Computed values

Compound	Space group	System	Method	Remark	Result
Mg<sub>3</sub>Zn<sub>8</sub>Ga	Cm	neutral Zn vacancy (VZn) (site 2 of 4), 36-atom cell	r²SCAN	-	density of electronic states g(E) within roughly 0.4 eV on either side of the Fermi level 0.279 states/eV per atom
Ba<sub>2</sub>MgBi<sub>2</sub>	Cmc2<sub>1</sub>	(100) slab, 7.5 Å film	HSEsol	doubtful: it includes the strain energy of another functional's geometry	surface energy 0.7 J/m2
Zr<sub>2</sub>VMo<sub>2</sub>Ir	Cmcm	-	GGA-PBEsol	-	density of electronic states g(E) within roughly 0.4 eV on either side of the Fermi level 0.834 states/eV per atom; formation energy referenced to the P63/mmc phases of Zr<sub>2</sub>V<sub>3</sub>Ir and Zr<sub>2</sub>Mo<sub>3</sub>Ir -19.28 meV per atom
Li3AlGa2S6	Cm	-	HSE	-	formation energy referenced to the R3m phases of LiAlS<sub>2</sub> and LiGaS<sub>2</sub> 0.398 meV per atom